DFT results

| formula | system | theory | remark | result |
|---|---|---|---|---|
| clean GaAs(110) | neutral B atom on Ga's site, 1.35 nm² cell | HSE06-D3(BJ)//r2SCAN+rVV10 | r2SCAN+rVV10 missed its lab check | segregation energy from the sixth atomic layer to the top atomic layer, negative if favourable -0.08 eV; E_seg(6→2), negative = favourable -0.13 eV; segregation energy, 6th atomic layer → 3rd atomic layer (negative = favourable) -0.06 eV; segregation energy from layer 6 to layer 4, negative if favorable -0.03 eV |
| GaP(110) clean surface | neutral Se atom on P's site, 1.25 nm² slab cell | rev-vdW-DF2//r2SCAN+rVV10 | r2SCAN+rVV10 missed its lab check; may include the trapping of the dopant's carrier | segregation energy from the sixth atomic layer to the top atomic layer, negative if favourable -0.99 eV; E_seg(6→2), negative = favourable -0.34 eV; segregation energy, 6th atomic layer → 3rd atomic layer (negative = favourable) -0.33 eV; segregation energy from layer 6 to layer 4, negative if favorable -0.22 eV |
| Cl-covered Ge(110) | neutral Sb atom on Ge's site, 1.36 nm² cell | rev-vdW-DF2//r2SCAN+rVV10 | r2SCAN+rVV10 missed its lab check; includes the strain of a crowded layer | segregation energy from the sixth atomic layer to the top atomic layer, negative if favourable -0.42 eV; E_seg(6→2), negative = favourable -0.37 eV; segregation energy, 6th atomic layer → 3rd atomic layer (negative = favourable) -0.11 eV; segregation energy from layer 6 to layer 4, negative if favorable -0.08 eV; segregation energy from layer 6 to the outermost layer, with the receiving site's Cl lost to the gas phase as ½ Cl₂ (negative values favour segregation) -0.10 eV |
| clean AlSb(110) | neutral P atom on Sb's site, 1.61 nm² cell | r2SCAN+rVV10 | this method missed its lab check | segregation energy from the sixth atomic layer to the top atomic layer, negative if favourable 0.17 eV; E_seg(6→2), negative = favourable -0.08 eV; segregation energy, 6th atomic layer → 3rd atomic layer (negative = favourable) 0.07 eV; segregation energy from layer 6 to layer 4, negative if favorable -0.01 eV |
| clean AlSb(110) | neutral Mg atom on Al's site, 1.61 nm² cell | RPBE//r2SCAN+rVV10 | r2SCAN+rVV10 missed its lab check | segregation energy from the sixth atomic layer to the top atomic layer, negative if favourable -0.27 eV; E_seg(6→2), negative = favourable -0.15 eV; segregation energy, 6th atomic layer → 3rd atomic layer (negative = favourable) 0.01 eV; segregation energy from layer 6 to layer 4, negative if favorable -0.01 eV |